Computed values

| formula | space group | case | method | result |
|---|---|---|---|---|
| GeTh₂ | I4/mcm, No. 140 | (112) surface plane | r2SCAN meta-GGA | work function 3.1 eV |
| Zr3GeN | Cmcm | (130) surface | r2SCAN meta-GGA | work function 3.8 eV |
| Ge₂In₂Te | R-3m, No. 166 | - | r2SCAN+rVV10 | density 5.45 g/cm³; energy above competing phases 102 meV/atom; cohesive energy 3.26 eV/atom; states at Fermi level 0.24 per eV per atom |
| Au2GaBS4 | I-4 | - | HSE06 hybrid DFT | computed least direct gap 1.73 eV; computed band gap with spin-orbit coupling 1.49 eV; density 6.76 g/cm³; energy above competing phases 153 meV/atom |